Calculated properties

At the r2SCAN level, Ba1 Li6 Pd1 [No. 8] shows a density of 2.42 g/cm³, an energy above competing phases of 26 meV/atom, a cohesive energy of 2.07 eV/atom and a states at Fermi level of 0.40 per eV per atom. According to r2SCAN+rVV10, Cl1 S1 Sc1 [No. 59] has a density-of-states mass of the electrons of 4.23 mₑ, an electron mass in the lightest direction of 1.22 mₑ, an electron mass in the heaviest direction of 2.40 mₑ, an electrons' distance to the next band at their edge of 0.04 eV, a density-of-states mass of the holes of 1.74 mₑ and a hole mass in the lightest direction of 0.39 mₑ. At the HSE06 level, F1 Tl1 [No. 44] shows a theoretical band gap of 3.43 eV. At the r2SCAN level, CsLa3Te4 [R-3m] shows a net moment of 0.00 μB per atom. According to a learned potential, harmonic, on a structure that the potential relaxed and DFT didn't, Bi1 Cs1 S2 [No. 166] has a lowest optical phonon at Γ (negative if imaginary) by a learned potential of 16 cm⁻¹, a highest phonon at Γ without the LO shift by a learned potential of 254 cm⁻¹, a lowest phonon among the waves that double the cell (negative if imaginary) by a learned potential of -37 cm⁻¹, a most imaginary phonon (negative, or 0 if there is none) by a learned potential of -39 cm⁻¹ and a top of the phonon spectrum by a learned potential of 263 cm⁻¹. According to r2SCAN, Cu1 Sc1 Sn1 [No. 186] has a density of 6.59 g/cm³, an energy above competing phases of 18 meV/atom, a cohesive energy of 4.30 eV/atom and a states at Fermi level of 0.15 per eV per atom. At the r2SCAN level, Al1 O6 Sr1 Tc1 [No. 216] shows a net moment of 0.00 μB per atom. At the r2SCAN level, Hg2 Nb2 O6 Se1 [No. 122] shows a density of 7.80 g/cm³, an energy above competing phases of 58 meV/atom and a cohesive energy of 4.97 eV/atom.